## vitreous Al2SiO5, reaction Al-O + NH3 → Al-NH2 + H-O of one molecule with one Al-O bond, lowest found in a search over such bonds
rev-vdW-DF2 on r2SCAN+rVV10 geometries results
remark: barely checked against measurements; a learned potential made the glass; probably about 0.2 eV too low, to judge by coupled cluster on molecules; the search is unsure in glasses with a metal; the attacked bond doesn't fully break
E(TS) − E(free molecule) − E(empty glass): -0.28 eV